First-principles data

| Compound | Space group | System | Method | Remark | Isotope shift of the harmonic wavenumber (³⁰Si in place of ²⁸Si at the defect's Si) [cm-1] |
|---|---|---|---|---|---|
| wurtzite gallium nitride | P6_3mc, hexagonal | nearest-neighbor Mn_Ga–Si_Ga pair, charge 0, Cs symmetry, local vibrational mode: the 6th highest of 8, in a phonon gap | r2SCAN | its lab check passed, but had no case like this | -5.7 |